{"compound": "spinel Rh2MgO4", "method": "r2SCAN meta-GGA", "lattice thermal conductivity in its best direction at 300 K by the Boltzmann equation in r2SCAN [W/(m K)]": 55.92, "rise in the lattice thermal conductivity in r2SCAN at 300 K with one isotope of each element [%]": 0.52}
{"compound": "Al2GaNi2", "space_group": "P-3m1", "system": "(10-10)-oriented surface, non-spin-polarized", "method": "GGA-PBEsol", "surface energy [J/m2]": 1.85}
{"compound": "Ta3BiO9", "space_group": "P21/m", "method": "r2SCAN meta-GGA", "volume [Å³/atom]": 12.9}
{"compound": "tetragonal TiSrO3", "space_group": "I4/mcm", "system": "(111)-oriented surface", "method": "r2SCAN+U", "surface energy [J/m2]": 1.25}